At the HSE06 hybrid DFT level, LiBH3 in Pa-3 shows a calculated smallest direct gap of 7.21 eV. According to r2SCAN meta-GGA, ZrRu2Zn intermetallic in Fm-3m has a transparency bandwidth above the lowest plasmon energy of 0.00 eV, a width of the photon-energy interval showing hyperbolic behaviour of 0.00 eV, a metric chroma (C*) of 7, a L* value of 74, an a* value of -2 and a b* component in CIE L*a*b* color space of 7.